Compound, Symmetry, System, Theory, Work function [eV], experimental value
CaMnFeP2, No. 119, "(103) surface, top layer Fe, then P", r2SCAN meta-GGA, 3.90, -
BaZnSn2, Cmcm, "(010) surface, ending in half a plane of Ba over Zn", r2SCAN meta-GGA, 2.40, -
Ca2Pd3In, No. 166, "(10-11) surface, top layer half a layer of Pd, then Ca", r2SCAN meta-GGA, 2.90, -
Y3Mg2Ir2PtZn, No. 38, "(011) surface, top layer YMgPt, then Zn", r2SCAN meta-GGA, 3.36, -
Fe2MnGa, No. 123, "(001) surface, top layer 2 Fe, then MnGa", r2SCAN meta-GGA, 4.58, -
holmium dodecaboride, No. 225, "(111) surface, top layer 3 B, then Ho", r2SCAN meta-GGA, 4.74, "HoB12 (phase not stated): work function = 4.43 eV (compact sample, effective value at 1900 K, thermionic emission)"
Ni2Pt, No. 12, "(100) surface, top layer NiPt, then 2 Ni", r2SCAN meta-GGA, 4.59, -
Mg2AuAl, No. 194, "(10-11) surface, top layer Mg, then MgAl", r2SCAN meta-GGA, 3.48, -
V7Al45, C2/m, "(100) surface, ending in half a plane of Al over 2 Al, 2 Al, 2 Al, 3 Al, Al, 2 V, Al, 3 Al, 2 Al, 2 Al, 2 Al, 2 Al and Al", r2SCAN meta-GGA, 4.53, -
BaCaSb4, Pm, "(100) surface, ending in Ca over Sb", r2SCAN+rVV10, 2.88, -
Nb5Mn4P4, No. 87, "(100) surface, top layer half a layer of Nb, then half a layer of P, half a layer of Nb and Nb", r2SCAN meta-GGA, 4.07, -
TbGa, No. 63, "(110) surface, top layer Tb, then Ga", r2SCAN meta-GGA, 2.32, -
low-temperature Mn4Al11, -, "(010) surface, top layer half a layer of Al, then Al and Mn", r2SCAN meta-GGA, 4.26, -
BaPtAs, P213, "(100) surface, ending in As over Ba", r2SCAN+rVV10, 3.27, -
rhombohedral elemental bismuth, No. 166, "(01-12) surface, top layer Bi, then Bi", r2SCAN+rVV10, 4.10, "Bi (rhombohedral, R-3m): work function = 4.34 eV"
Cs5Cd2Tl11, No. 38, "(001) surface, top layer Cs (out of CsTl2), then Tl, 2 Tl and 2 Tl", r2SCAN meta-GGA, 1.44, -
D023 MnPd3, -, "(001) surface, top layer 2 Pd, then MnPd", r2SCAN meta-GGA, 4.90, -
L10 MnIr, -, "(100) surface, top layer Ir, then Mn", r2SCAN meta-GGA, 4.49, -
Sc3Se4, No. 65, "(010) surface, top layer Sc2Se2, then ScSe2", r2SCAN meta-GGA, 3.21, -
DyFe4Al8, No. 139, "(101) surface, top layer Al, then DyFe2Al2", r2SCAN meta-GGA, 4.09, -
TmNiGa2, No. 63, "(010) surface, top layer Tm, then 2 Ga", r2SCAN meta-GGA, 3.14, -
FeIr4, No. 87, "(101) surface, top layer Fe, then Ir", r2SCAN meta-GGA, 4.42, -
CaIr2Si2, I4/mmm, "(101) surface, ending in half a plane of Ca over Ir", r2SCAN meta-GGA, 3.15, -
Cr3Si4, No. 139, "(110) surface, top layer Cr3Si4, then Cr3Si4", r2SCAN meta-GGA, 4.45, -
YAg2CuF8, No. 2, "(001) surface, top layer Ag0.5F (out of AgF), then F", r2SCAN meta-GGA, 6.97, -
La2Y2Sn2O, No. 139, "(103) surface, top layer YO, then Sn", r2SCAN meta-GGA, 2.93, -
Sc2CrC3, No. 55, "(010) surface, top layer C, then Sc", r2SCAN meta-GGA, 3.65, -
SrPd2Al9, No. 141, "(110) surface, top layer SrAl, then 2 Al", r2SCAN meta-GGA, 3.43, -
CaAgBi, No. 186, "(0001) surface, top layer Ag, then Bi", r2SCAN+rVV10, 4.88, -
LaPdSb, No. 194, "(10-10) surface, top layer half a layer of La, then PdSb", r2SCAN+rVV10, 1.76, -
C15 ZrCo2, -, "(111) surface, top layer 3 Co, then Zr", r2SCAN meta-GGA, 4.79, -
Zr4Co2In5, No. 10, "(100) surface, top layer In, then In and In", r2SCAN meta-GGA, 4.01, -